DFT results

| Compound | Space group | Case | Theory | Computed E$_g$ [eV] |
|---|---|---|---|---|
| ordered Hf$_{0.5}$Zr$_{0.5}$MoSi | Cm | with the lattice vectors of HfZrTa$_2$Si$_2$ | HSE03 | 0.00 |
| ordered Rb$_{0.5}$Li$_{0.5}$Br | Immm | uniaxial strain ∥ [100]: -1.5% | WC | 4.18 |
| half-Heusler NiMgSb | F$\bar{4}$3m | - | HSE06 | 0.00 |
| CuHg2GaSe4 | I-4 | +0.75% shear strain between [110] and [001] | HSE06 | 0.46 |